## pristine (-111) facet of monoclinic-phase HfO2, ordered monolayer of the sulfonic acid C10H5F17O3S (R-SO3H → RSO3* + H*, R = 1H,1H,2H,2H-perfluorodecyl, H* on a surface anion), grafting density 3.44 molecules/nm², 3 per simulation cell
BEEF-vdW on rev-vdW-DF2 geometries results
remark: not checked against measurements
ΔE_rxn per molecule (vs uncoated surface + gas, negative if favourable): -3.15 eV

## pristine Cu(100), ordered monolayer of the carboxylic acid C12H24O2 (R-COOH → RCOO* + ½ H2, R = undecyl), grafting density 3.94 molecules/nm², 1 per simulation cell
rev-vdW-DF2 results
remark: not checked against measurements
ΔE_rxn per molecule (vs uncoated surface + gas, negative if favourable): -1.78 eV
areal reaction energy ΔE/A (uncoated surface and gas as reference, ΔE < 0 favorable): -7.0 eV/nm²
Φ_bare: 4.82 eV

## bare monoclinic ZrO2(-111), ordered monolayer of the thiol C4H10S (R-SH → RS* + H*, R = butyl, H* on a surface anion), 4.51 molecules per nm², 2 per cell
r²SCAN+rVV10 on rev-vdW-DF2 geometries results
remark: not checked against measurements; protons moved, so the layer isn't quite the equation's product
ΔE_rxn per molecule (vs uncoated surface + gas, negative if favourable): -1.46 eV

## adsorbate-free α-Al2O3(0001), ordered monolayer of the alcohol C18H38O (R-OH → RO* + H*, R = octadecyl, H* on a surface anion), grafting density 2.56 molecules/nm², 1 per simulation cell
optB88-vdW on rev-vdW-DF2 geometries results
remark: not checked against measurements
ΔE_rxn per molecule (vs uncoated surface + gas, negative if favourable): -3.83 eV

## pristine Mo(110), ordered monolayer of the phosphonic acid C18H39O3P (R-PO(OH)2 → RPO3* + H2, R = octadecyl), grafting density 4.09 molecules/nm², 2 per simulation cell
optB88-vdW on rev-vdW-DF2 geometries results
remark: not checked against measurements
ΔE_rxn per molecule (vs uncoated surface + gas, negative if favourable): -5.44 eV

## pristine Ru(0001), ordered monolayer of the phosphonic acid C11H26NO3P (R-PO(OH)2 → RPO3H* + ½ H2, R = 11-aminoundecyl), grafting density 3.17 molecules/nm², 1 per simulation cell
BEEF-vdW on rev-vdW-DF2 geometries results
remark: not checked against measurements
ΔE_rxn per molecule (vs uncoated surface + gas, negative if favourable): -2.30 eV
Φ_bare: 5.23 eV

## pristine (001) facet of monoclinic-phase WO3, ordered monolayer of the thiol C10H5F17S (R-SH → RS* + H*, R = 1H,1H,2H,2H-perfluorodecyl, H* on a surface anion), grafting density 3.69 molecules/nm², 2 per simulation cell
optB88-vdW on rev-vdW-DF2 geometries results
remark: not checked against measurements; protons moved, so the layer isn't quite the equation's product
ΔE_rxn per molecule (vs uncoated surface + gas, negative if favourable): -2.21 eV

## pristine Au(111), ordered monolayer of the thiol C10H5F17S (R-SH → RS* + ½ H2, R = 1H,1H,2H,2H-perfluorodecyl), grafting density 3.43 molecules/nm², 1 per simulation cell
r²SCAN+rVV10 on rev-vdW-DF2 geometries results
remark: not checked against measurements; without the metal adatoms that real thiolates bind; without the herringbone reconstruction
ΔE_rxn per molecule (vs uncoated surface + gas, negative if favourable): -1.48 eV

## bare W(110), ordered monolayer of the phosphonic acid C12H11O3P (R-PO(OH)2 → RPO3H* + ½ H2, R = biphenyl-4-yl), 3.54 molecules per nm², 1 per cell
rev-vdW-DF2 results
remark: not checked against measurements
ΔE_rxn per molecule (vs uncoated surface + gas, negative if favourable): -3.33 eV
areal reaction energy ΔE/A (uncoated surface and gas as reference, ΔE < 0 favorable): -11.8 eV/nm²
Φ_bare: 5.10 eV

## bare TiN(100), ordered monolayer of the alkyne C6H10 (R-C≡CH → RCC* + ½ H2, R = butyl), 3.2 molecules per nm², 2 per cell
BEEF-vdW on rev-vdW-DF2 geometries results
remark: not checked against measurements
ΔE_rxn per molecule (vs uncoated surface + gas, negative if favourable): -0.46 eV
Φ_bare: 3.15 eV

## pristine Ir(111), ordered monolayer of the carboxylic acid C19H38O2 (R-COOH → RCOO* + ½ H2, R = octadecyl), grafting density 3.93 molecules/nm², 1 per simulation cell
BEEF-vdW on rev-vdW-DF2 geometries results
remark: not checked against measurements; a thicker slab probably binds a little more strongly
ΔE_rxn per molecule (vs uncoated surface + gas, negative if favourable): -1.72 eV

## pristine Ag(111), ordered monolayer of the thiol C2H6S (R-SH → RS* + ½ H2, R = ethyl), grafting density 5.56 molecules/nm², 2 per simulation cell
optB88-vdW on rev-vdW-DF2 geometries results
remark: not checked against measurements; without the metal adatoms that real thiolates bind
ΔE_rxn per molecule (vs uncoated surface + gas, negative if favourable): -0.80 eV

## OH-terminated α-cristobalite SiO2(101) (single silanols, 4.9 nm⁻²), ordered monolayer of the silanetriol C7H10O3Si (O-H* + R-Si(OH)3 → O-Si(OH)2R* + H2O, R = benzyl), grafting density 4.9 molecules/nm², 2 per simulation cell
r²SCAN+rVV10 on rev-vdW-DF2 geometries results
remark: not checked against measurements; the silanes aren't cross-linked
ΔE_rxn per molecule (vs uncoated surface + gas, negative if favourable): -0.95 eV

## bare (101) surface of anatase TiO2, ordered monolayer of the carboxylic acid C12H24O2 (R-COOH → RCOO* + H*, R = undecyl, H* on a surface anion), grafting density 5.17 molecules/nm², 2 per simulation cell
optB88-vdW on rev-vdW-DF2 geometries results
remark: not checked against measurements
ΔE_rxn per molecule (vs uncoated surface + gas, negative if favourable): -2.59 eV

## bare Cu2O(111), ordered monolayer of the phosphonic acid C18H39O3P (R-PO(OH)2 → RPO3H* + H*, R = octadecyl, H* on a surface anion), 3.23 molecules per nm², 1 per cell
r²SCAN+rVV10 on rev-vdW-DF2 geometries results
remark: not checked against measurements; a non-stoichiometric surface may be more stable; includes a rearrangement of the surface
ΔE_rxn per molecule (vs uncoated surface + gas, negative if favourable): -3.67 eV

## β-Si3N4(0001) with 6.0 OH and 6.0 NH per nm², ordered monolayer of the silanetriol C10H7F17O3Si (O-H* + R-Si(OH)3 → O-Si(OH)2R* + H2O, R = 1H,1H,2H,2H-perfluorodecyl), 2 molecules per nm², 1 per cell
optB88-vdW on rev-vdW-DF2 geometries results
remark: not checked against measurements; the silanes aren't cross-linked
ΔE_rxn per molecule (vs uncoated surface + gas, negative if favourable): -1.75 eV

## bare Ta(110), ordered monolayer of the carboxylic acid C19H38O2 (R-COOH → RCOO* + ½ H2, R = octadecyl), 3.72 molecules per nm², 2 per cell
r²SCAN+rVV10 on rev-vdW-DF2 geometries results
remark: not checked against measurements; a carboxylate has bent over, and binds through its carbon too
ΔE_rxn per molecule (vs uncoated surface + gas, negative if favourable): -4.54 eV